RPBE on rescaled r2SCAN geometries run on cubic Nb (niobium metal) [No. 229], B–vacancy complex, equilibrium vacancies, 1 bar B2H6 + 1 bar H2, compound formation excluded (remark: not checked against measurements; beyond the dilute limit, so only a formal value) finished: log₁₀ solubility of B (B/host atomic ratio) at 800 °C = 1.2
RPBE on rescaled r2SCAN geometries run on hexagonal VSi2 (vanadium disilicide) [No. 180], B interstitial defect (B_{i}), in 1 bar B2H6 + 1 bar H2, provided no compound precipitates (remark: not checked against measurements; beyond the dilute limit, so only a formal value) finished: log₁₀ solubility of B (B/host atomic ratio) at 800 °C = -1.4
PBEsol on rescaled r2SCAN geometries run on Ta [P42/mnm], B trapped at a vacancy, the lowest of the inequivalent Ta sites, vacancies in equilibrium, under 1 bar each of B2H6 and H2, if no compound forms (remark: not checked against measurements) finished: log₁₀ solubility of B (B/host atomic ratio) at 100 °C = -3.6